DFT results

VZn8 (I4/mmm); WC; density of states N(E) averaged over approximately E$_F$ ± 0.4 eV: 0.512 states/eV per atom; near-E$_F$ spin polarization: 16.11 %; largest local spin magnetic moment μ$_{spin}$: 1.055 μB
SrCuAs (P4/nmm); r2SCAN meta-GGA; lattice parameter along the a axis: 4.348 Å; lattice parameter c: 6.968 Å; volumetric mass density: 5.700 g/cm^3; average nearest-neighbor distance: 2.763 Å; mean interatomic distance between arsenic and its 4 nearest neighbouring atoms: 2.604 Å
ScTa$_2$Al$_4$ (I4/mmm), hafnium at the scandium position, 1 in 4; r2SCAN-L (remark: doubtful: it includes the strain energy of another functional's geometry); substitution energy E$_{sub}$: 0.20 eV
Zr$_2$TiS$_3$Se$_3$ (Cm), 2D sheet, 2 layers; HSEsol; calculated bandgap: 0.83 eV
RuRhCoAl$_3$ (P4mm), zinc at the aluminum position (next to 4 Rh and 4 Ru), 1 in 12; DFT (PBEsol); density of states N(E) averaged over approximately E$_F$ ± 0.4 eV: 0.488 states/eV per atom
PbTi$_3$O$_7$ (P2$_1$/m); evGW0+BSE; lowest direct exciton binding energy: 0.443 eV; optical reflectivity at a wavelength of 589 nm: 15.87 %; real part of the complex refractive index at 589 nm: 2.324
TiNbAl (P6$_3$/mmc), (10$\bar{1}$0)-oriented surface, 7.9 Å film; MACE-MPA-0 (machine-learned potential); γ$_{surf}$: 1.98 J/m²
Ti$_4$Co$_5$Cu (P4/mmm); r2SCAN meta-GGA; average volume per atom: 12.4 Å^3/atom